DFT results

crystal, symmetry, functional, shear modulus of elasticity [GPa], Young modulus [GPa]
ThCo2Ge2, "I4/mmm, No. 139", r2SCAN meta-GGA, 75, 192
BaYCuS3, Cmcm, r2SCAN meta-GGA, 31, 79
SnVO4, I41md, r²SCAN+U, 103, 266
FeSi-type rhodium monogermanide, -, r2SCAN meta-GGA, 52, 133
CrMoF6, "R-3, No. 148", r²SCAN+U, 31, 70
ZrNb2C3, "P-3m1, No. 164", r2SCAN meta-GGA, 204, 493
Fe5Ga3, "Cmmm, No. 65", r2SCAN meta-GGA, 51, 138
Li4NiFe3(PO4)4, "Pm, No. 6", r²SCAN+U, 54, 139
KNb6Se8, P-3, r2SCAN meta-GGA, 52, 129
AcHgTl, "P6_3mc, No. 186", DFT (PBEsol), 29, 74
CuTaO3, R-3c, r2SCAN meta-GGA, 74, 201
Ru5Rh3, Pmm2, r²SCAN+rVV10, 168, 430
CuCrF6, R-3, r2SCAN meta-GGA, 46, 108
Ca3Ti5O12, "R-3c, No. 167", r²SCAN+U, 60, 154
barium tetragermanate (BaGe4O9), "P321, No. 150", r2SCAN meta-GGA, 49, 126
Ruddlesden-Popper Sr3Mo2O7, -, r2SCAN meta-GGA, 76, 196
ScZr3N4, "Pm-3m, No. 221", DFT (PBEsol), 171, 421
CoPd5, C2/m, r2SCAN meta-GGA, 63, 170
Sc2InTe, "R-3m, No. 166", r2SCAN meta-GGA, 30, 77
W5Ge3, "I4/mcm, No. 140", r2SCAN meta-GGA, 97, 258
Dy5Ru2Te2, "Cmcm, No. 63", r2SCAN meta-GGA, 22, 60
TmCo2Ga3, P6/mmm, r2SCAN meta-GGA, 67, 171
Ti4ZnBi2, "I4/mcm, No. 140", DFT (PBEsol), 42, 109
Zr6ZnSb2, P-62m, r2SCAN meta-GGA, 65, 165
YCu4Al2, I4/mmm, r2SCAN meta-GGA, 59, 153
NbS2BrCl, "P-1, No. 2", r²SCAN+rVV10, 16, 40
ordered Hf0.8Zr0.2C, "I4/m, No. 87", r2SCAN meta-GGA, 189, 451
BaPtBi, "P-6m2, No. 187", r2SCAN meta-GGA, 19, 51
NiCu7, Fm-3m, r2SCAN meta-GGA, 63, 168
HfZr2N4, Cmcm, r2SCAN meta-GGA, 119, 305
CaMg2Au4, I4/mmm, r2SCAN meta-GGA, 28, 77
HoCd2, "P6/mmm, No. 191", r2SCAN meta-GGA, 36, 90